First-principles data

crystal, symmetry, system, theory, work function Φ [eV]
AlNZr2, "R-3m, No. 166", "(11-20) facet, 4.8 Å film", hybrid DFT (HSE06), 3.38